Calculated properties

## SnGe4SiN8 (space group R3m)
PBEsol results
bulk modulus B: 231 GPa

## Sr2ScO4 (space group #139)
HSE12s results
bulk modulus B: 115 GPa

## BaAg2Sn3 (space group #191)
PET-OMat-S (machine-learned potential) results
bulk modulus B: 46 GPa

## Zr2TaNbGe2 (space group Immm)
PBEsol results
bulk modulus B: 160 GPa

## InAlGa2TeSe3 (space group Cm)
HSE06+D3(BJ) results
bulk modulus B: 33 GPa

## LiSnSb (space group #156)
vdW-DF-C09 results
remark: doubtful: it relaxed to a cell whose proportions differ from the given one's by over 8%
bulk modulus B: 27 GPa

## α-calcium fluoride
PET-OMAD-S (machine-learned potential) results
bulk modulus B: 83 GPa
experiment: bulk modulus 82.71 GPa (single crystal)

## AgSc4Zr (space group #123)
MACE-MPA-0 (machine-learned potential) results
bulk modulus B: 52 GPa

## CsRb3TlBr5 (space group P1)
HSE06 results
bulk modulus B: 12 GPa

## Cu4Zn2Si2SeS7 (space group Pm)
PBEsol results
bulk modulus B: 88 GPa

## ZnSnAsSb (space group #160)
SevenNet-l3i5 (machine-learned potential) results
bulk modulus B: 46 GPa

## MgZnCdSSe2 (space group Cc)
PET-OMat-S+D3(BJ) (machine-learned potential) results
bulk modulus B: 56 GPa

## Hf4RuAlC2 (space group #187)
PBEsol results
bulk modulus B: 165 GPa

## LiPtH (space group P4/mmm)
PBEsol results
bulk modulus B: 111 GPa

## TiZn2Si (space group #123)
HSEsol results
bulk modulus B: 134 GPa

## Lu2O2Te (space group #164)
MACE-MPA-0 (machine-learned potential) results
bulk modulus B: 93 GPa